Simulation summary

Si (elemental silicon) in Fd-3m, ordered alloy with C substituting for 1 of 32 Si atoms, charge-neutral Si31C cell with I-43m symmetry, sheared on the (111) plane in the [11-2] direction, remaining stresses relaxed to zero
functional: r2SCAN
bond length d of the most stretched Si–Si pair at a shear strain of 17.5%: 2.451 Å
bond length d of the most stretched Si–Si pair at a shear strain of 21%: 2.461 Å
bond length d of the most stretched Si–Si pair at a shear strain of 24.5%: 2.472 Å
bond length d of the most stretched Si–Si pair at a shear strain of 28%: 2.484 Å
bond length d of the most stretched Si–Si pair at a shear strain of 31.5%: 2.493 Å
bond length d of the most stretched Si–Si pair at a shear strain of 35%: 2.501 Å

CoSi2 (cobalt disilicide) in Fm-3m, CaF2 structure, [100] tensile test at a constant negative hydrostatic pressure of magnitude 2 GPa, other stresses relaxed, stress and strain zeroed at that pressure
functional: r2SCAN
remark: run without spin, though a magnetic state lies lower at the highest stress; past the first instability in r2SCAN
bond length d of the most stretched Si–Si pair at a tensile strain of 45%: 3.865 Å
bond length d of the most stretched Si–Si pair at a tensile strain of 47.5%: 3.932 Å
bond length d of the most stretched Si–Si pair at a tensile strain of 50%: 3.998 Å
bond length d of the most stretched Si–Si pair at a tensile strain of 52.5%: 4.065 Å
bond length d of the most stretched Si–Si pair at a tensile strain of 55%: 4.132 Å
bond length d of the most stretched Si–Si pair at a tensile strain of 57.5%: 4.198 Å